Simulation summary

| Formula | Symmetry | Functional | Result |
|---|---|---|---|
| CuRh4La2P3 | P-4m2 | r²SCAN | interband part of Im ε(ω) at a photon energy of 0.5 eV 33; interband part of Im ε(ω) at a photon energy of 0.75 eV 31; interband part of Im ε(ω) at a photon energy of 1 eV 32; interband part of Im ε(ω) at a photon energy of 1.25 eV 27; interband part of Im ε(ω) at a photon energy of 1.5 eV 21; interband part of Im ε(ω) at a photon energy of 2 eV 19 |
| Ag2Pt(NH3)4(C2O4)2 | P21/c | r2SCAN+rVV10 | average Bader charge of Ag 0.54 e; average Bader charge of Pt 0.93 e; average Bader charge of C 1.71 e; average Bader charge of O -1.19 e; average Bader charge of N -1.15 e; average Bader charge of H 0.44 e |
| C14H20N4S | P21 | r2SCAN+rVV10 shifted to the HSE06 gap | threshold energy for direct absorption of 1 per micrometer 2.87 eV; theoretical absorption onset relative to the band gap 0.03 eV; threshold energy for direct absorption of 10 per micrometer 2.89 eV; linear absorption coefficient (direct transitions, 589 nm) 0.00 per μm; ideal solar cell efficiency for a 0.5 μm thick absorber with direct absorption only 5.3 % |
| Ce2La2O5Se2 | I4/mmm | r2SCAN shifted to the HSE06 gap | long-wavelength index of refraction 2.44; optical dielectric constant 5.97; refractive index at a wavelength of 589 nm 2.93; optical birefringence (λ → ∞) 0.247; Δn at 589 nm 0.758; threshold energy for direct absorption of 1 per micrometer 1.80 eV |